compound  space group  functional  lowest energy among non-FM spin configurations, referenced to FM [meV per magnetic atom]
triclinic TcCCl₇  P1̄, triclinic  r2SCAN+rVV10  -4